First-principles data

PBE+D3(BJ) run on Al4C2Sn (space group R3m) finished: N(E) within ~0.2 eV of EF = 0.221 states/eV per atom
GGA-PBEsol run on HfTiWN3 (space group P3m1) finished: N(E) within ~0.2 eV of EF = 0.481 states/eV per atom
LDA run on InB3N4 (space group P-6m2) (remark: doubtful) finished: N(E) within ~0.2 eV of EF = 0.101 states/eV per atom
PW91 run on Ag3Cu2In (space group P-6m2) (remark: doubtful) finished: N(E) within ~0.2 eV of EF = 0.243 states/eV per atom
r²SCAN run on TiNb3CN3 (space group P4/mmm), (001)-plane biaxial strain: +2%, cell clamped out of plane (remark: doubtful: the k-mesh, or the interpolation on it, may be too coarse) finished: N(E) within ~0.2 eV of EF = 0.507 states/eV per atom
GGA-PBE run on CaPd2PAs (space group P4mm) finished: N(E) within ~0.2 eV of EF = 0.382 states/eV per atom
GGA-PBE run on ZrBrCl (space group P4/nmm) finished: N(E) within ~0.2 eV of EF = 1.595 states/eV per atom
GGA-PBE run on Ni5Al3 (space group Cmmm), biaxial ε∥ = -2%, (001) plane (remark: doubtful: the k-mesh, or the interpolation on it, may be too coarse) finished: N(E) within ~0.2 eV of EF = 0.484 states/eV per atom
GGA-PBE run on hexagonal close-packed Lu finished: N(E) within ~0.2 eV of EF = 1.733 states/eV per atom, average Fermi velocity = 2.903 10⁵ m/s
AM05 run on Pd2GeSi (space group P21/m) finished: N(E) within ~0.2 eV of EF = 0.257 states/eV per atom
r²SCAN run on WMo (space group P21/m) finished: N(E) within ~0.2 eV of EF = 0.459 states/eV per atom, average Fermi velocity = 7.959 10⁵ m/s
GGA-PBEsol run on Ti (space group Im-3m) finished: N(E) within ~0.2 eV of EF = 2.152 states/eV per atom, average Fermi velocity = 3.091 10⁵ m/s